Q: What does DFT (r2SCAN) give for CdTe (F-43m) with Sb replacing 6.25% of the Te atoms (9.0×10²⁰ cm⁻³) (neutral dopants in a periodic supercell, lattice constants fixed at the undoped r2SCAN+rVV10 values, without SOC) (remark: not checked against measurements)?
A: The dopant scattering potential for holes (rms matrix element times cell volume, between states 0.68 Å⁻¹ apart and 0.19 eV from the band edge) is 170 eV Å³.

Q: What does HSE06 on r2SCAN geometries give for GaAlAs2 (P-4m2) at a substitutional C doping level of 1.4×10²¹/cm³ (6.25% of As positions) (neutral dopants arranged periodically in an ordered alloy, fixed undoped r2SCAN cell, without spin-orbit interaction) (remark: not checked against measurements)?
A: The dopant scattering potential for holes (rms matrix element times cell volume, between states 0.78 Å⁻¹ apart and 0.23 eV from the band edge) is 63 eV Å³.

Q: What does LAK on r2SCAN geometries give for InP (F-43m) with Hg on 3.12% of the In sites (6.1×10²⁰ cm⁻³) (periodic array of neutral dopants, at the undoped r2SCAN+rVV10 lattice, no spin-orbit coupling) (remark: not checked against measurements)?
A: The dopant scattering potential for holes (rms matrix element times cell volume, between states 0.53 Å⁻¹ apart and 0.23 eV from the band edge) is 90 eV Å³.

Task: estimate the DFT (r2SCAN) result for AlSb:Mg (F-43m, [Mg] = 1.1×10²¹ cm⁻³, 6.25% of the Al sublattice) (neutral dopants in a periodic supercell, lattice constants fixed at the undoped r2SCAN+rVV10 values, without SOC) (remark: not checked against measurements).
Answer: dopant scattering potential for holes (rms matrix element times cell volume, between states 0.72 Å⁻¹ apart and 0.22 eV from the band edge) 79 eV Å³

Task: estimate the DFT (r2SCAN) result for InSb (F-43m) with Zn on 6.25% of the In sites (9.0×10²⁰ cm⁻³) (periodic array of neutral dopants, at the undoped r2SCAN+rVV10 lattice, no spin-orbit coupling) (remark: not checked against measurements).
Answer: dopant scattering potential for holes (rms matrix element times cell volume, between states 0.68 Å⁻¹ apart and 0.27 eV from the band edge) 38 eV Å³